Calculated properties

Mo2Se in P-3m1 by HSE06 hybrid DFT (remark: doubtful: it includes the strain energy of another functional's geometry) => formation energy 0.28 eV atom⁻¹
AgCu2Sn4 in R-3m by r2SCAN meta-GGA => formation energy 0.07 eV atom⁻¹
Co8Fe4Si3Ge in Pm-3m by r²SCAN-L => formation energy -0.29 eV atom⁻¹
Ni6Ag2SnPb11 in Pm by DFT-LDA (remark: doubtful: it includes the strain energy of another functional's geometry) => formation energy 0.18 eV atom⁻¹
Rh7Ge in Pmm2 by AM05 (remark: doubtful: it includes the strain energy of another functional's geometry) => formation energy -0.10 eV atom⁻¹
RuCu4Ni4 in I4/mmm by r2SCAN meta-GGA => formation energy 0.13 eV atom⁻¹
RhRu7 in Fm-3m by r2SCAN meta-GGA => formation energy 0.10 eV atom⁻¹
NbNi3Te4 in P-43m by DFT (PBEsol) (remark: doubtful) => formation energy -0.16 eV atom⁻¹
MgCdZn4S6 in P3m1 by HSE06 hybrid DFT => formation energy -0.99 eV atom⁻¹
ordered HgSe0.5Te0.5 in C2 by DFT (PBEsol) => formation energy -0.17 eV atom⁻¹
SrMg2PbGe in I4mm by optB88-vdW (remark: doubtful: it includes the strain energy of another functional's geometry) => formation energy -0.46 eV atom⁻¹
niobium diarsenide in C2/m, starting from the C2 structure by r2SCAN meta-GGA => formation energy -0.62 eV atom⁻¹
Al5GaAs5Se in P1 by HSE06 hybrid DFT => formation energy -0.33 eV atom⁻¹
PdSi2 in C2/m by RPA@r²SCAN => formation energy -0.11 eV atom⁻¹
Cd3Zn3SSe5 in Cm by r2SCAN meta-GGA => formation energy -0.79 eV atom⁻¹
CuClI in P21/m by r²SCAN-L (remark: doubtful: it includes the strain energy of another functional's geometry) => formation energy -0.42 eV atom⁻¹
ordered Ca0.5Sr0.5Sc2O4 in P-31m by DFT (PBEsol) => formation energy -3.16 eV atom⁻¹
Ni6ZnPb in P-6m2 by RPA@PBEsol (remark: doubtful: it includes the strain energy of another functional's geometry) => formation energy 0.01 eV atom⁻¹
Hg3S2Te in Cc, Cc order by AM05 (remark: doubtful: it includes the strain energy of another functional's geometry) => formation energy -0.30 eV atom⁻¹
Sc6SiC2I6 in C2/m by rev-vdW-DF2 => formation energy -1.17 eV atom⁻¹
Rb2LaLuTe4 in P2/m by MS1 => formation energy -1.48 eV atom⁻¹
HfNb3Co8Cu4 in Pm-3m by rMS-RPBEl (remark: doubtful: it includes the strain energy of another functional's geometry) => formation energy -0.08 eV atom⁻¹
Ba2PtPdPb4 in Amm2 by MS-B86bl (remark: doubtful: it includes the strain energy of another functional's geometry) => formation energy -0.58 eV atom⁻¹
Ni4CuAl3 in P4/mmm by MS-B86bl (remark: doubtful: it includes the strain energy of another functional's geometry) => formation energy -0.54 eV atom⁻¹